zinc-blende Si0.5Ge0.5, Au_{Si}, ordered alloy, charge state -1
functional: r²SCAN
remark: such values missed their lab check; the ground state's spin is unsure; one k-point can split like atoms by about 0.3 eV; the frozen core may make Si's shifts 10 to 20% too large
ΔEB(Si 2p) relative to the perfect crystal (initial state, mean of 2 atoms 3.8 Å from the defect centre): -0.23 eV
Si 2p BE(defective) − BE(pristine), initial state only, 4-atom mean for the lower-valued of 2 kinds of site at 3.9 Å from the defect centre: -0.34 eV
initial-state Si 2p core-level binding energy shift relative to the pristine crystal, averaged over 2 atoms at 3.9 Å from the defect center (higher value of 2 inequivalent site types at that distance): -0.21 eV
initial-state shift in Si 2p core-electron binding energy (ΔCEBE) from its perfect-crystal value, for a single atom 4.0 Å from the defect center: -0.42 eV
ΔEB(Si 2p) relative to the perfect crystal (initial state, mean of 3 atoms 4.1 Å from the defect centre): -0.40 eV